BaSrZrTiO6 (space group Pmm2) by SevenNet-0 (machine-learned potential) => formation enthalpy -3.19 eV atom⁻¹
Ga4Se3S (space group P3m1), neutral H interstitial, (0001) biaxial strain ε = +2%, 32-atom cell, relative to the pure elements by PBE+D3(BJ) => E_f 1.37 eV
TaPtSi2 (space group Pmn2_1), (100) face, 3.5 Å thin film by DFT (PBE) (remark: doubtful: it includes the strain energy of another functional's geometry) => specific surface energy 1.51 J/m²
Al3InGa2Sb6 (space group P1) by r2SCAN meta-GGA => volume 30.2 Å³/atom
Al2NP (space group P3m1), (11-20) face, 5.2 Å thin film by DFT (PBE) => specific surface energy 0.71 J/m²
double perovskite Ba2CaOsO6, (110) face, 11.9 Å thin film by PET-OMat-S (machine-learned potential) => specific surface energy 0.88 J/m²
B1 hafnium nitride, (001) face, 4.5 Å thin film by PW91 => density of states within about 0.2 eV of the Fermi energy 0.470 states/eV per atom
SnGeO2 (space group P4/nmm), neutral Cu interstitial, 32-atom supercell, referenced to the pure elements by rVV10 => E_f 2.52 eV